formula & symmetry & functional & remark & result \\
\hline
RbKAuP & Ama2, orthorhombic & MACE-MPA-0 (machine-learned potential) & doubtful: it relaxed to a cell whose proportions differ from the given one's by over 8%; without LO-TO splitting & highest phonon wavenumber at q = 0 (without LO–TO splitting) 291 cm-1 \\
Cd₄S₂SeTe & Cm, monoclinic & r2SCAN & - & effective mass of electrons 0.12 mₑ \\